First-principles data

r2SCAN+U gives CoTiTa2O8 in Cmmm a ΔH_f of -2.90 eV atom⁻¹.
r2SCAN+rVV10 predicts that GeSe in P213 has a ΔH_f of -0.18 eV atom⁻¹. As measured, GeSe (Pnma) has a formation enthalpy of -50.3 kJ/mol (298.15 K, fluorine combustion calorimetry).
r2SCAN gives CoNiP4 in P2/m a ΔH_f of -0.46 eV atom⁻¹.
PBEsol gives Al20Si4P15 in Pmma a ΔH_f of -0.36 eV atom⁻¹.